Computed values

(0001)-oriented wurtzite-phase ZnO, surface-hydroxylated to 5.6 bridging OH groups/nm², surface Zn atom (bonded to 3 O, and to O of the adsorbate; 1.3 Å below the adsorbate-free surface's top heavy atom) beside the adsorbed product of the step O-ZnEt* + H2O2 → O-Zn(OEt)* + H2O (earlier: ZnEt2 binds at O-H and loses Et as C2H6), adsorbed at an areal density of 0.92/nm² by HSE06 ΔSCF on r2SCAN+rVV10 geometries (remark: its lab check passed, but had no case like this; the slab has an unscreened polarization field; the slab's own field lowers the top's lines by roughly 0.2 eV against the substrate's; the product may have lower forms) -> Zn 2p3/2 relative binding energy (substrate line set to zero) 0.26 eV